Computed values

Ge2Pb9C5 (R3m, no. 160) by r2SCAN → ρ_calc 9.594 g cm⁻³, nearest-neighbor distance averaged over all atoms 2.381 Å, a-axis lattice constant 3.336 Å, unit-cell parameter c 111.5 Å, mean first-shell distance at the Pb site 2.779 Å
Cs2SnBr4I2 (I4/mmm, no. 139) by r2SCAN → ρ_calc 4.406 g cm⁻³, nearest-neighbor distance averaged over all atoms 2.988 Å, a-axis lattice constant 8.087 Å, unit-cell parameter c 11.04 Å, mean first-shell distance at the Br site 2.647 Å
SnSb3 (tin antimonide) (I4/mmm, no. 139) by r2SCAN → ρ_calc 6.894 g cm⁻³, nearest-neighbor distance averaged over all atoms 3.062 Å, a-axis lattice constant 4.363 Å, unit-cell parameter c 12.25 Å, shortest distance between tin and a neighbouring atom 3.062 Å
pyrite-type SiO2 by r2SCAN → ρ_calc 4.550 g cm⁻³, nearest-neighbor distance averaged over all atoms 1.816 Å, a-axis lattice constant 4.443 Å, average distance from the Si site to its 6 nearest neighbors 1.816 Å [measured: SiO2 (amorphous, fused quartz): density 2200 kg/m³ (298 K)]
Lu2TaNbN4O2 (Pm, no. 6) by HSE06 → ρ_calc 9.305 g cm⁻³, nearest-neighbor distance averaged over all atoms 2.012 Å, a-axis lattice constant 5.752 Å, b-axis length 3.588 Å, unit-cell parameter c 6.156 Å, conventional-cell β 90.96 °
LaZnSi2 (lanthanum zinc silicide) (P2_1/m, no. 11) by PBEsol → ρ_calc 5.586 g cm⁻³, nearest-neighbor distance averaged over all atoms 2.598 Å, a-axis lattice constant 4.343 Å, b-axis length 4.256 Å, unit-cell parameter c 8.654 Å, conventional-cell β 104.5 °
SrCrF6 (strontium chromium fluoride) (Fm-3m, no. 225) by PBEsol → ρ_calc 2.813 g cm⁻³, nearest-neighbor distance averaged over all atoms 1.893 Å, a-axis lattice constant 8.428 Å, average distance from the Cr site to its 6 nearest neighbors 1.822 Å
Lu4FeCd3 intermetallic (P4/mmm, no. 123) by r2SCAN → ρ_calc 10.21 g cm⁻³, nearest-neighbor distance averaged over all atoms 3.041 Å, a-axis lattice constant 3.348 Å, unit-cell parameter c 15.85 Å, average distance from the Cd site to its 14 nearest neighbors 3.354 Å
TiPt2Si6 (titanium platinum silicide) (P-3m1, no. 164) by r2SCAN → ρ_calc 6.955 g cm⁻³, nearest-neighbor distance averaged over all atoms 2.489 Å, a-axis lattice constant 3.839 Å, unit-cell parameter c 11.34 Å, average distance from the Pt site to its 8 nearest neighbors 2.500 Å
MgGaInSe2STe (P1, no. 1) by HSE06 → ρ_calc 4.455 g cm⁻³, nearest-neighbor distance averaged over all atoms 2.439 Å, a-axis lattice constant 5.721 Å, b-axis length 5.944 Å, unit-cell parameter c 6.993 Å, average distance from the In site to its 4 nearest neighbors 2.618 Å
Rb2CaMgSb2 (rubidium calcium magnesium antimonide) (Ima2, no. 46) by HSE06 → ρ_calc 3.517 g cm⁻³, nearest-neighbor distance averaged over all atoms 3.256 Å, a-axis lattice constant 10.29 Å, b-axis length 10.32 Å, unit-cell parameter c 17.03 Å
Ba3Mn2S6 (barium manganese sulfide) (I4/mmm, no. 139), alternating spin-up and spin-down (110) planes by PBEsol → ρ_calc 4.537 g cm⁻³, nearest-neighbor distance averaged over all atoms 2.531 Å